Calculated properties

We ran HSE06 on r2SCAN geometries on an In atom (bonded to 6 O at 2.11 to 2.30 Å) in amorphous In-Zn mixed oxide with a molar In-to-Zn ratio of 1:1 (sample 6, generated by quenching, no defect introduced) (remark: such values missed their lab check, which had only other elements; a learned potential made the glass) and found that its quadrupole coupling C_Q of ¹¹⁵In is 209 MHz.
We ran r²SCAN on a near-interface V_O–F defect in the a-Al₂O₃/β-Ga₂O₃(-201) stack (0.7 Å into the a-Al₂O₃ from interface 2) (remark: one site in one model; shallow levels aren't counted) and found that its stable charge across the gap of β-Ga2O3 is 1 e.